Task: estimate the DFT (r2SCAN) result for CuLa2SbS5 in Ima2.
Answer: volume 21.7 Å³ per atom

Q: What does DFT (r2SCAN) give for NiB7P9 in P3m1?
A: The density is 3.30 g/cm³, the cohesive energy is 5.02 eV/atom and the states at Fermi level is 0.129 per eV per atom.

Q: What does DFT (r2SCAN) give for ZnScLiP2 in P3m1?
A: The formation energy is -1.02 eV per atom.

Q: What does r²SCAN+U give for FeSiF6 in C2?
A: The formation energy is -3.09 eV per atom.